formula & space group & system & method & quadrupole coupling eQVzz/h of ¹⁴N [MHz] & net spin on the atom (in its Voronoi cell) [electrons] \\
\hline
wurtzite AlN & P63mc & Ga on Al's site next to Mg on Al's site, charge 0, spin 1/2, about Cs symmetry, nucleus: N with 2 Al at 1.90 Å, 1 Ga at 1.96 Å and 1 Mg at 2.24 Å, with the most spin & r²SCAN on HSE06 geometries & 3.90 & 0.550 \\
hexagonal BN & - & Mg$_\text{B}$–C$_\text{N}$, at the measured lattice, charge +1, spin 1/2, about Cs symmetry, nucleus: N with 3 B at 1.44 to 1.45 Å, 2.45 Å from the atom with the most spin, mean of 2 alike, the higher in isotropic coupling's size of 2 such & r²SCAN on HSE06 geometries & 0.23 & 0.036 \\
wurtzite GaN & - & Mn$_\text{Ga}$–As$_\text{N}$, charge +1, spin 3/2, about Cs symmetry, nucleus: N with 1 Mn at 1.90 Å and 3 Ga at 1.98 Å, 1.9 Å from the atom with the most spin & r²SCAN on HSE06 geometries & 0.94 & -0.036 \\